{"formula": "amorphous InGaZnO4 (cooled at 270 K/ps)", "case": "Ga atom (bonded to 4 O; 2.35 Å from the defect) at interstitial H (charge -1; as H on metal; nearest metals Zn at 1.6 Å, In at 2.1 Å, Ga at 2.3 Å, Ga at 2.9 Å and Ga at 3.0 Å)", "xc": "LAK on r2SCAN geometries", "remark": "such values missed their lab check; a learned potential made the glass; usually not the lowest form at this charge", "⁷¹Ga quadrupolar coupling constant C_Q [MHz]": 18.2}
{"formula": "am-Ga2O3", "case": "Ga atom (bonded to 4 O; 2.65 Å from the defect) at interstitial H (charge -1; as a hydroxyl; nearest metals Ga at 2.5 Å, Ga at 2.5 Å, Ga at 2.6 Å, Ga at 2.7 Å and Ga at 2.7 Å)", "xc": "r²SCAN", "remark": "such values missed their lab check; a learned potential made the glass; metals trap two of the electrons, and in HSE06 such forms are almost never as stable as charge +1; includes a lasting rearrangement of the glass; the sign means little, as η is near 1", "⁷¹Ga quadrupolar coupling constant C_Q [MHz]": -12.1, "electric-field-gradient (EFG) asymmetry η": 0.95}
{"formula": "amorphous In-Ga-Zn oxide (In:Ga:Zn = 1:2:1)", "case": "Ga atom (bonded to 4 O; 3.54 Å from the defect) at an O vacancy (charge 0; the missing O was bonded to 1 In and 2 Ga; nearest metals In at 1.6 Å, Ga at 1.7 Å, Ga at 2.1 Å, Ga at 3.5 Å and Ga at 3.7 Å)", "xc": "HSE06 on r2SCAN geometries", "remark": "such values missed their lab check; a learned potential made the glass", "⁷¹Ga quadrupolar coupling constant C_Q [MHz]": 16.6}
{"formula": "a-In–Ga–Zn–O with cation ratio In:Ga:Zn = 1:4:1", "case": "Ga atom (bonded to 6 O at 1.92 to 2.05 Å), non-defective cell, melt-quench realization 2", "xc": "r2SCAN with semicore states", "remark": "such values missed their lab check; a learned potential made the glass", "⁷¹Ga quadrupolar coupling constant C_Q [MHz]": 10.6}
{"formula": "amorphous In-Ga-Zn oxide (In:Ga:Zn = 2:3:1)", "case": "Ga atom (bonded to 4 O at 1.78 to 1.87 Å), defect-free, quenched sample 1", "xc": "HSE06 on r2SCAN geometries", "remark": "such values missed their lab check; a learned potential made the glass", "⁷¹Ga quadrupolar coupling constant C_Q [MHz]": -19.6}
{"formula": "a-In–Ga–Zn–O with cation ratio In:Ga:Zn = 1:3:2", "case": "Ga atom (neighbours O at 1.84, 1.84 and 1.84 Å; H at 1.64 Å; nearest metal Zn at 2.97 Å; 1.64 Å from the defect) at an O vacancy holding two H (charge 0; as two H on metals; the missing O was bonded to 2 In, 1 Ga and 1 Zn; nearest metals In at 1.6 Å, Ga at 1.8 Å, Zn at 2.7 Å, In at 3.3 Å and Ga at 3.8 Å)", "xc": "HSE06 on r2SCAN geometries", "remark": "such values missed their lab check; a learned potential made the glass; the structure isn't a minimum in HSE06; includes a lasting rearrangement of the glass", "⁷¹Ga quadrupolar coupling constant C_Q [MHz]": 12.9, "electric-field-gradient (EFG) asymmetry η": 0.34}
{"formula": "amorphous Ga-Zn-O with Ga:Zn = 1:1", "case": "Ga atom (bonded to 4 O; 2.31 Å from the defect) at interstitial H (charge -1; as a hydroxyl; nearest metals Ga at 2.3 Å, Zn at 2.5 Å, Zn at 2.8 Å, Zn at 2.9 Å and Zn at 3.0 Å)", "xc": "HSE06 on r2SCAN geometries", "remark": "such values missed their lab check; a learned potential made the glass; metals trap two of the electrons, and in HSE06 such forms are almost never as stable as charge +1; includes a lasting rearrangement of the glass; the sign means little, as η is near 1", "⁷¹Ga quadrupolar coupling constant C_Q [MHz]": -12.9}
{"formula": "amorphous In-Ga-O with In:Ga = 1:1", "case": "Ga atom (bonded to 4 O at 1.82 to 1.87 Å), non-defective cell, melt-quench realization 1", "xc": "HSE06 on r2SCAN geometries", "remark": "such values missed their lab check; a learned potential made the glass", "⁷¹Ga quadrupolar coupling constant C_Q [MHz]": 18.7}